First-principles data

MgO (Fm-3m), point defect S_O, net magnetization 1 μB (q = +1), 0 μB (q = 0) by HSE06 + one-dimensional multiphonon theory (remark: the carrier changes its orbital on the way; from an extrapolated curve; such values missed their lab check badly, and real capture can be far faster) → direct multiphonon capture cross-section at 300 K (hole capture at charge 0) 7.9e-15 cm², direct multiphonon capture cross-section at 150 K (hole capture at charge 0) 1.1e-14 cm², direct multiphonon capture cross-section at 450 K (hole capture at charge 0) 6.2e-15 cm², direct multiphonon capture coefficient at 300 K (hole capture at charge 0) 6.1e-08 cm³/s, activation energy of the capture cross-section near 300 K (hole capture at charge 0) -0.01 eV
diamond-cubic Ge (Fd-3m), point defect H_i, spin-polarized, total moment 1 μB at charge state 0 and 0 μB at charge state -1, not the lowest-energy structure but a metastable one at charge state 0 by DD-r²SCAN + one-dimensional multiphonon theory with HSE06 coupling (remark: one charge is never the lowest (negative U); from an extrapolated curve; other routes probably dominate; such values missed their lab check badly, and real capture can be far faster) → direct multiphonon capture cross-section at 300 K (electron capture at charge 0) 8.4e-22 cm²
InGaZnO4 (P2/m), point defect Os_Ga, cation-ordered structure, total magnetic moment 1 μB for q = +2 and 0 μB for q = +1 by r²SCAN + one-dimensional multiphonon theory with HSE06 coupling (remark: the spin is unsure; such values missed their lab check badly, and real capture can be far faster) → direct multiphonon capture cross-section at 300 K (hole capture at charge +1) 1.4e-20 cm²
beta-Si3N4, H_i-C_Si complex, spin-polarized, total moment 1 μB at charge state -2 and 0 μB at charge state -3, not the lowest-energy structure but a metastable one at charge state -2 by r²SCAN + one-dimensional multiphonon theory with HSE06 coupling (remark: one charge is never the lowest (negative U); the carrier changes its orbital on the way; the repulsion is overstated; depends on where the coupling is taken; such values missed their lab check badly, and real capture can be far faster) → direct multiphonon capture cross-section at 300 K (electron capture at charge -2) 7.3e-22 cm²
monoclinic HfO2 (P21/c), point defect S_O, 3-fold Hf-coordinated O site, mean distance 2.08 Å, total magnetic moment 0 μB for q = +4 and 1 μB for q = +3, metastable configuration for q = +3 by r²SCAN + one-dimensional multiphonon theory with HSE06 coupling (remark: it has rearranged away from the named sites; the same atoms are lower as another defect; one charge is never the lowest (negative U); other routes probably dominate; depends on where the coupling is taken; such values missed their lab check badly, and real capture can be far faster) → direct multiphonon capture cross-section at 300 K (electron capture at charge +4) 7.5e-20 cm²
monoclinic ZrO2, point defect Mo_Zr, net magnetization 2 μB (q = 0), 3 μB (q = -1) by HSE06 + one-dimensional multiphonon theory (remark: such values missed their lab check badly, and real capture can be far faster) → direct multiphonon capture cross-section at 300 K (electron capture at charge 0) 1.1e-15 cm², direct multiphonon capture cross-section at 150 K (electron capture at charge 0) 1.7e-15 cm², direct multiphonon capture cross-section at 450 K (electron capture at charge 0) 7.6e-16 cm², direct multiphonon capture coefficient at 300 K (electron capture at charge 0) 7.1e-09 cm³/s, activation energy of the capture cross-section near 300 K (electron capture at charge 0) -0.02 eV
α-quartz SiO2 (P3221), point defect Va_Si, spin-polarized, total moment 0 μB at charge state 0 and 1 μB at charge state -1, not the lowest-energy structure but a metastable one at charge state 0 by HISS + one-dimensional multiphonon theory with HSE06 coupling (remark: may be a broken-symmetry spin state; one charge is never the lowest (negative U); one vibration describes it poorly; the carrier changes its orbital on the way; from an extrapolated curve; other routes probably dominate; such values missed their lab check badly, and real capture can be far faster) → direct multiphonon capture cross-section at 300 K (hole capture at charge -1) 1.1e-19 cm²
wurtzite GaN (P63mc), point defect N_Ga, net magnetization 1 μB (q = -1), 2 μB (q = -2) by r²SCAN + one-dimensional multiphonon theory with HSE06 coupling (remark: the spin is unsure; from an extrapolated curve; other routes probably dominate; such values missed their lab check badly, and real capture can be far faster) → direct multiphonon capture cross-section at 300 K (hole capture at charge -2) 1e-23 cm²
wurtzite ZnO, point defect N_i, net magnetization 0 μB (q = +3), 1 μB (q = +2) by HSE06 + one-dimensional multiphonon theory (remark: the same atoms are lower as another defect; one charge is never the lowest (negative U); the carrier changes its orbital on the way; from an extrapolated curve; other routes probably dominate; such values missed their lab check badly, and real capture can be far faster) → direct multiphonon capture cross-section at 300 K (electron capture at charge +3) 1.1e-16 cm², direct multiphonon capture cross-section at 150 K (electron capture at charge +3) 2e-16 cm², direct multiphonon capture cross-section at 450 K (electron capture at charge +3) 7.2e-17 cm², direct multiphonon capture coefficient at 300 K (electron capture at charge +3) 2.6e-09 cm³/s, activation energy of the capture cross-section near 300 K (electron capture at charge +3) -0.02 eV
Si2N2O (Cmc21), vacancy of Si, net spin 0 μB at charge 0 and 1 μB at charge -1, in a metastable form at charge -1 by DD-r²SCAN + one-dimensional multiphonon theory with HSE06 coupling (remark: one charge is never the lowest (negative U); other routes probably dominate; such values missed their lab check badly, and real capture can be far faster) → direct multiphonon capture cross-section at 300 K (hole capture at charge -1) 6.2e-23 cm²
bixbyite In2O3 (Ia-3), indium-site vanadium, 6-fold O-coordinated In site, mean distance 2.19 Å, total magnetic moment 0 μB for q = +2 and 1 μB for q = +1 by DD-r²SCAN + one-dimensional multiphonon theory with HSE06 coupling (remark: other routes probably dominate; such values missed their lab check badly, and real capture can be far faster) → direct multiphonon capture cross-section at 300 K (electron capture at charge +2) 2.4e-17 cm²
monoclinic Ga2O3, point defect Va_O, 3-fold Ga-coordinated O site, mean distance 1.87 Å, total magnetic moment 1 μB for q = +1 and 0 μB for q = 0, metastable configuration for q = +1 by r²SCAN + one-dimensional multiphonon theory with HSE06 coupling (remark: one charge is never the lowest (negative U); such values missed their lab check badly, and real capture can be far faster) → direct multiphonon capture cross-section at 300 K (electron capture at charge +1) 1.5e-13 cm²
4H-SiC, point defect In_Si, at a hexagonal (h) Si lattice site, total spin moment 1 μB in the 0 charge state and 0 μB in the -1 charge state by DD-r²SCAN + one-dimensional multiphonon theory with HSE06 coupling (remark: from an extrapolated curve; near or past the s-wave limit, so it only shows fast capture; such values missed their lab check badly, and real capture can be far faster) → direct multiphonon capture cross-section at 300 K (hole capture at charge -1) 1.8e-13 cm²
diamond cubic Si (Fd-3m), point defect Bi_Si, net magnetization 0 μB (q = +1), 1 μB (q = 0) by HSE06 + one-dimensional multiphonon theory (remark: depends on the cell's size; such values missed their lab check badly, and real capture can be far faster) → direct multiphonon capture cross-section at 300 K (electron capture at charge +1) 1.4e-14 cm², direct multiphonon capture cross-section at 150 K (electron capture at charge +1) 2.7e-14 cm², direct multiphonon capture cross-section at 450 K (electron capture at charge +1) 1e-14 cm², direct multiphonon capture coefficient at 300 K (electron capture at charge +1) 3e-07 cm³/s, activation energy of the capture cross-section near 300 K (electron capture at charge +1) -0.02 eV
wurtzite AlN (P63mc), Va_Al-Be_Al complex, spin-polarized, total moment 1 μB at charge state +1 and 0 μB at charge state 0, not the lowest-energy structure but a metastable one at charge state 0 by r²SCAN + one-dimensional multiphonon theory with HSE06 coupling (remark: the same atoms are lower as another defect; depends on where the coupling is taken; such values missed their lab check badly, and real capture can be far faster) → direct multiphonon capture cross-section at 300 K (hole capture at charge 0) 8.3e-17 cm²
HfSiO4 (I41/amd), vacancy of O, net spin 0 μB at charge -2 and 1 μB at charge -3 by r²SCAN + one-dimensional multiphonon theory with HSE06 coupling (remark: the spin is unsure; a lower electronic state was found; the repulsion is overstated; such values missed their lab check badly, and real capture can be far faster) → direct multiphonon capture cross-section at 300 K (electron capture at charge -2) 2.8e-24 cm²